Computed values

Calculations on the gas-phase dissociation Te(tBu)F⁻ → Te(tBu) + F⁻ with ωB97M-V//ωB97X-D3(BJ) (remark: not checked against measurements) yield a 0 K dissociation energy of 1.29 eV.

With ωB97M-V//ωB97X-D3(BJ), we obtain for the gas-phase dissociation GaMe2(OSiMe3)⁺ → GaMe(OSiMe3) + CH3⁺ (remark: not checked against measurements) a 0 K dissociation energy of 4.23 eV.

With ωB97M-V//ωB97X-D3(BJ), we obtain for the gas-phase dissociation GeHMeCl⁻ → GeHMe⁻ + Cl (remark: not checked against measurements) a 0 K dissociation energy of 4.50 eV.

With ωB97M-V//ωB97X-D3(BJ), we obtain for the gas-phase reaction TaCl4(NSi2H6)⁻ → TaCl4 + NSi2H6⁻ (remark: not checked against measurements) a 0 K dissociation energy of 3.31 eV.

With ωB97M-V//ωB97X-D3(BJ), we obtain for the gas-phase dissociation SiCl3(OH)⁻ → SiCl3⁻ + OH (remark: not checked against measurements) a 0 K dissociation energy of 2.94 eV.

Calculations on the fragmentation pathway [SnCl3]⁺ → SnCl2 + [Cl]⁺ (gas phase) with ωB97M-V//ωB97X-D3(BJ) (remark: not checked against measurements) yield a 0 K dissociation energy of 6.16 eV.

With ωB97M-V//ωB97X-D3(BJ), we obtain for the gas-phase dissociation InMe(OSiH3)⁻ → InMe⁻ + SiH3O (remark: not checked against measurements) a 0 K dissociation energy of 4.66 eV.

Calculations on the gas-phase dissociation PMe2(OtBu)⁺ → PMe(OtBu)⁺ + CH3 with ωB97M-V//ωB97X-D3(BJ) (remark: not checked against measurements) yield a 0 K dissociation energy of 2.22 eV.